First-principles data

the gas-phase reaction BEt3 + H2O → BEt2(OH) + C2H6 by ωB97M-V//PBE0-D3(BJ) (remark: not checked against measurements; the barrier from the reactants' complex may be much higher) → single-step enthalpy barrier at 298 K from separated reactants 86.9 kJ mol⁻¹, one-step free-energy barrier at T = 298 K and p = 1 bar, measured from the isolated reactants 134 kJ mol⁻¹, one-step free-energy barrier at T = 500 K and p = 1 bar, measured from the isolated reactants 165 kJ mol⁻¹, one-step free-energy barrier at T = 700 K and p = 1 bar, measured from the isolated reactants 196 kJ mol⁻¹
layered hexagonal Ga0.75Sc0.25N alloyed with Al (8.33% of the cation sublattice), flat layers imposed, stress-free, Ga32Sc12Al4N48 SQS supercell, one configuration by HSE06 on r2SCAN+rVV10 geometries (remark: not checked against measurements) → total energy relative to the wurtzite structure 261.1 meV per formula unit
m-HfO2, Te_O, at the O site with 4 Hf neighbors (average distance 2.20 Å), spin moment 0 μB in the +4 charge state and 1 μB in the +3 charge state by hybrid DFT (HSE06) (remark: it has rearranged away from the named sites; one charge is never the lowest (negative U); an unsure charge correction) → (4+/3+) thermodynamic transition level above the valence band edge 2.92 eV, (4+/3+) thermodynamic transition level below the conduction band edge 2.80 eV
a 4-layer stack of GaS in AbbA BccB AbbA BccB stacking, sites lettered from the bottom, anions in capitals by optB86b-vdW (remark: not checked against measurements) → Δz between the facing atomic planes of layers 1 and 2 (bottom layer = 1) 3.116 angstrom, Δz between the facing atomic planes of layers 2 and 3 (bottom layer = 1) 3.113 angstrom, Δz between the facing atomic planes of layers 3 and 4 (bottom layer = 1) 3.117 angstrom
EtOH adsorbed on α-cristobalite SiO2(101) with 4.9 F per nm², intact molecule, surface coverage 0.61 nm^-2 by r2SCAN+rVV10 → Bader charge on the adsorbate (net, positive for electron loss) 0.02 e, ΔE_vac on adsorption -0.32 eV
Zn/Si co-substituted AlN in the layered hexagonal phase, kept flat, with cation-site fractions of 25% and 25%, respectively, stress-free, Al24Zn12Si12N48 SQS supercell, one configuration by HSE06 on r2SCAN+rVV10 geometries (remark: not checked against measurements) → valence band offset relative to the wurtzite phase (anion-aligned) 0.46 eV, conduction band minimum relative to that of the wurtzite phase, anion-aligned -0.25 eV
4H-SiC (P63mc) with Al on 2.78% of the C sites (1.3×10²¹ cm⁻³), periodic array of neutral dopants, site beside 4 Si (quasi-cubic), at the undoped r2SCAN lattice, site symmetry 3m, no spin-orbit coupling by HSE06 on r2SCAN geometries (remark: not checked against measurements; another form is close in energy, and other methods may prefer it) → energy shift on doping of the lowest component of the split valence band maximum in the majority-spin channel -0.181 eV, spectral weight, lowest split VBM level (majority spin) 78 %, doping-induced shift of the second-lowest level of the split valence band edge (majority spin) 1.383 eV, spectral weight of the next-to-lowest majority-spin level formed by the splitting of the top of the valence band 15 %
H adatom on Cl-terminated Si(111), each top Si atom bearing one Cl, areal density of adsorbates: 0.87 nm⁻² by r2SCAN+rVV10 (remark: at best metastable, as a reacted form is lower in r2SCAN+rVV10; a bond of the surface opens) → shortest H-Si bond length between adsorbate and surface 1.50 angstrom
gas-phase SnH(CF3) fragmenting into Sn(CF3) and atomic hydrogen by PBE0-D3(BJ)//ωB97X-D3(BJ) (remark: not checked against measurements) → 0 K bond dissociation energy 2.49 eV
reaction Ir(acac)3(g) + 9 (CH3)2NNH2(g) → Ir(s) + 9 CH3NCH2(g) + 9 HCN(g) + 6 CO(g) + 39/2 H2(g), acac: acetylacetonate by ωB97M(2) with measured sublimation enthalpies (remark: the same calculation in ωB97M-V missed its lab check) → ΔH(298 K) of reaction 17.94 eV
Heusler YAu2In in Fm-3m, r2SCAN structure by hybrid DFT (HSE06) → ρ₀λ product (constant mean free path approximation) 12.4 ×10⁻¹⁶ Ω m²
Si4O5N2 in the amorphous state, one Kr atom, diffusion bottleneck of a single cell, in an Si7N3O4 ring, centered 2.1 Å from the closest atom of the guest-free glass, closest contact d(Kr–O) = 2.56 Å by PBE0-D3(BJ) on r2SCAN+rVV10 geometries (remark: not checked against measurements; a learned potential made the glass) → permeation energy barrier ΔE_perm (top of the easiest pathway through the glass, with the free gas as zero) 3.43 eV, ETS − E_min for diffusion (TS: highest point of the easiest path through the glass, min: lowest-energy site) 3.28 eV